First-principles data

crystal & symmetry & case & functional & remark & work function Φ [eV] \\
\hline
Zr6GeSb2 & P-62m & (10-10) surface, 6.5 Å film & DFT-PBEsol & - & 3.77 \\
VMnFeGa & #216 & (110) surface plane, d$_{slab}$ = 4.0 Å & DFT (r2SCAN) & doubtful & 4.38 \\
Rh$_4$PtGa$_5$ & #123 & (101) surface plane, d$_{slab}$ = 8.6 Å & DFT-PBEsol & - & 4.21 \\
epsilon-dititanium nitride & #136 & (110) surface plane, d$_{slab}$ = 10.4 Å & DFT (r2SCAN) & - & 3.60 \\
Fe4Pd4Ni5 & - & (100) film, about 9 Å thick (on the ordered crystal's own axes), with Pt for the outermost Fe & HISS & doubtful: the cells may be in different spin or electronic states, so their differences needn't come from the stated change & 4.82 \\
Nb$_4$C$_2$SiGe & #187 & (11$\bar{2}$0) surface plane, d$_{slab}$ = 8.0 Å & hybrid DFT (HSE06) & - & 3.96 \\
Hf$_2$RuRh & #225 & (110) surface plane, d$_{slab}$ = 4.6 Å & DFT-PBEsol & - & 4.11 \\
Mg3Y2Co2 & Cmmm & (100) surface, 9.3 Å film & DFT-PBEsol & - & 3.37 \\
CoGaGe & #129 & (100) surface plane, d$_{slab}$ = 3.9 Å & DFT-PBEsol & - & 4.69 \\
V$_4$SbSe$_8$ & #216 & (001) surface plane, d$_{slab}$ = 5.1 Å & HISS & doubtful: this k-mesh is coarse for a metal & 5.50 \\
Sr$_4$Ag & #43 & (010) surface plane, d$_{slab}$ = 11.3 Å & DFT (LDA) & - & 2.67 \\
TaMoO$_4$ & #109 & (110) surface plane, d$_{slab}$ = 4.9 Å & DFT-PBEsol & - & 5.38 \\
Zr$_3$IrGa$_5$ & #189 & (10$\bar{1}$0) surface plane, d$_{slab}$ = 23.0 Å & DFT (r2SCAN) & - & 3.59 \\
Ba2CuN2 & I4/mmm & (100) surface, 6.0 Å film & TASK & - & 1.27 \\
Hf2TiN & Immm & (010) surface, 6.1 Å film & r2SCAN+SOC & - & 3.37 \\
Ni2AuGa & Pmma & (100) surface, 8.9 Å film & hybrid DFT (HSE06) & - & 4.22 \\